Calculated properties

Formula  Case  Method  Remark  Result
0.50 ML O/W(110) in the (2×1) phase (3-fold hollow sites)  (cyclopentadienyl)tris(dimethylamido)hafnium adsorbed, 1.13 nm² surface unit cell  transition-state theory on rev-vdW-DF2//r2SCAN+rVV10  not checked against measurements; crowded by its periodic images  activation energy of non-dissociative desorption at 250 °C (Arrhenius) 1.31 eV; 150 °C rate constant for desorption as the intact molecule, as log10(k/s⁻¹) 8.4; 250 °C rate constant for desorption as the intact molecule, as log10(k/s⁻¹) 11.4
amorphous Si$_3$N$_4$ surface with 4.3 NH$_2$ nm⁻² and 4.3 NH nm⁻²  tetrakis(dimethylamido)hafnium adsorbed on a full inhibitor layer of 1,2,4-triazole (bound by triazole + NH2* → C2H2N3* + NH3; 3.4 per nm²), 1.16 nm² surface unit cell  transition-state theory on r2SCAN+rVV10  not checked against measurements; one patch of a glass that a learned potential made; the slab has a lower form; with estimated vibrations  activation energy of non-dissociative desorption at 250 °C (Arrhenius) 1.12 eV; log10 of the prefactor of molecular desorption in s⁻¹ at 250 °C 23.6; 150 °C rate constant for desorption as the intact molecule, as log10(k/s⁻¹) 10.3; 250 °C rate constant for desorption as the intact molecule, as log10(k/s⁻¹) 12.9
amorphous SiO$_2$ with 4.1×10¹⁴ OH/cm²  tricarbonyl(1,3-cyclohexadiene)ruthenium adsorbed on a full inhibitor layer of bis(dimethylamino)dimethylsilane (bound by SiMe2(NMe2)2 + H* → SiC4H12N* + C2H7N; 2.1 per nm²), less one molecule per cell,, 1.45 nm² surface unit cell  transition-state theory on r2SCAN+rVV10  not checked against measurements; one patch of a glass that a learned potential made; the reference layer relaxed to a lower form; the slab has a lower form; with estimated vibrations  activation energy of non-dissociative desorption at 250 °C (Arrhenius) 0.60 eV; log10 of the prefactor of molecular desorption in s⁻¹ at 250 °C 18.1; 150 °C rate constant for desorption as the intact molecule, as log10(k/s⁻¹) 10.9; 250 °C rate constant for desorption as the intact molecule, as log10(k/s⁻¹) 12.3
bare Mo(110)  MoCl5 adsorbed on a full inhibitor layer of ethanol (bound by EtOH → C2H5O* + ½ H2; 5.9 per nm²), less one molecule per cell,, 1.54 nm² cell  transition-state theory on r2SCAN+rVV10  not checked against measurements; the inhibitors move aside, over an unknown barrier; the reference layer relaxed to a lower form; with estimated vibrations  activation energy of non-dissociative desorption at 400 °C (Arrhenius) 5.42 eV; log10 of the prefactor of molecular desorption in s⁻¹ at 400 °C 18.1; 250 °C rate constant for desorption as the intact molecule, as log10(k/s⁻¹) -34.2; 400 °C rate constant for desorption as the intact molecule, as log10(k/s⁻¹) -22.5; 550 °C rate constant for desorption as the intact molecule, as log10(k/s⁻¹) -15.1
bare ruthenium(0001)  bis(ethylcyclopentadienyl)ruthenium adsorbed on a full inhibitor layer of acetylacetone (enol) (bound by Hacac → C5H7O2* + ½ H2; 2.5 per nm²), 1.57 nm² surface unit cell  transition-state theory on rev-vdW-DF2//r2SCAN+rVV10  not checked against measurements; with estimated vibrations  activation energy of non-dissociative desorption at 250 °C (Arrhenius) 0.73 eV; 150 °C rate constant for desorption as the intact molecule, as log10(k/s⁻¹) 9.5; 250 °C rate constant for desorption as the intact molecule, as log10(k/s⁻¹) 11.2; 350 °C rate constant for desorption as the intact molecule, as log10(k/s⁻¹) 12.3
amorphous Al$_2$O$_3$ with 7.2×10¹⁴ OH/cm²  butyltrihydroxysilane adsorbed, 1.11 nm² surface unit cell  transition-state theory on rev-vdW-DF2//r2SCAN+rVV10  not checked against measurements; one patch of a glass that a learned potential made; the slab has a lower form  activation energy of non-dissociative desorption at 250 °C (Arrhenius) 1.77 eV; 150 °C rate constant for desorption as the intact molecule, as log10(k/s⁻¹) 0.1; 250 °C rate constant for desorption as the intact molecule, as log10(k/s⁻¹) 4.1; 350 °C rate constant for desorption as the intact molecule, as log10(k/s⁻¹) 6.8; 450 °C rate constant for desorption as the intact molecule, as log10(k/s⁻¹) 8.8
amorphous HfO$_2$ with 6.7×10¹⁴ OH/cm²  H2O adsorbed on a full inhibitor layer of hexanethiol (bound by HexSH + OH* → C6H13S* + H2O; 4.2 per nm²), 1.19 nm² surface unit cell  transition-state theory on HSE06-D3(BJ)//r2SCAN+rVV10  r2SCAN+rVV10 missed its lab check on layers' densities and losses; one patch of a glass that a learned potential made  activation energy of non-dissociative desorption at 250 °C (Arrhenius) 0.51 eV; 150 °C rate constant for desorption as the intact molecule, as log10(k/s⁻¹) 9.9; 250 °C rate constant for desorption as the intact molecule, as log10(k/s⁻¹) 11.1; 350 °C rate constant for desorption as the intact molecule, as log10(k/s⁻¹) 11.9; 450 °C rate constant for desorption as the intact molecule, as log10(k/s⁻¹) 12.4
bare TiN(100) surface  methoxytrimethylsilane adsorbed, 1.16 nm² surface unit cell  transition-state theory on rev-vdW-DF2//r2SCAN+rVV10  not checked against measurements  activation energy of non-dissociative desorption at 250 °C (Arrhenius) 0.73 eV; 150 °C rate constant for desorption as the intact molecule, as log10(k/s⁻¹) 9.8; 250 °C rate constant for desorption as the intact molecule, as log10(k/s⁻¹) 11.5; 350 °C rate constant for desorption as the intact molecule, as log10(k/s⁻¹) 12.6
bare copper(111)  MoCl5 adsorbed on a full inhibitor layer of pyridine (bound by pyridine → C5H4N* + ½ H2; 4.7 per nm²), less one molecule per cell,, 1.48 nm² surface unit cell  transition-state theory on rev-vdW-DF2//r2SCAN+rVV10  not checked against measurements; with estimated vibrations  activation energy of non-dissociative desorption at 400 °C (Arrhenius) 2.53 eV; 250 °C rate constant for desorption as the intact molecule, as log10(k/s⁻¹) -6.7; 400 °C rate constant for desorption as the intact molecule, as log10(k/s⁻¹) -1.2; 550 °C rate constant for desorption as the intact molecule, as log10(k/s⁻¹) 2.2